Computed values

Within HSE06-D3(BJ)//r²SCAN+rVV10, a neutral N atom on Si's site in Si(110) surface with Cl termination (surface supercell of 1.25 nm²) (remark: r2SCAN+rVV10 missed its lab check; includes the strain of a crowded layer) is found to have a segregation energy from the sixth atomic layer to the top atomic layer, with that site's Cl gone to the gas as ½ Cl2 (negative if favourable) of -1.25 eV.